Calculated properties

Task: estimate the PW6B95-D3(BJ)//ωB97X-D3(BJ) result for the gas-phase reaction Si(CH3)3(NHSi(CH3)3) + B(OH)(OSiH3)2 → Si(CH3)3(OB(OSiH3)2) + Si(CH3)3(NH2) (second reactant: a molecular model of boron's hydroxyl; surface modeled: silica) (remark: not checked against measurements).
Answer: activation enthalpy at 298 K (from separated reactants, singlet path) 70.5 kJ/mol

Q: What does r²SCAN-D4//ωB97X-D3(BJ) give for gas-phase HCl activation by Pt(CH3)2(CO) through oxidative addition to yield PtH(CH3)2Cl(CO) (remark: the same calculation in ωB97M-V missed its lab check on activation energies)?
A: The activation enthalpy at 298 K (from separated reactants, singlet path) is -21.2 kJ/mol.

Q: What does CCSD(T)//PBE0-D3(BJ) give for the gas-phase reaction Bi(OiPr)3 + H2O → Bi(OH)(OiPr)2 + iPrOH (remark: not checked against measurements; the barrier from the reactants' complex may be much higher)?
A: The activation enthalpy at 298 K (one step, from separated reactants) is 21.8 kJ/mol.

Task: estimate the PBE0-D3(BJ)//ωB97M-V result for the gas-phase reaction TaEt5 → TaHEt4 + C2H4 (remark: not checked against measurements; the saddle lies below the separated products).
Answer: activation enthalpy at 298 K (one step) 102.3 kJ/mol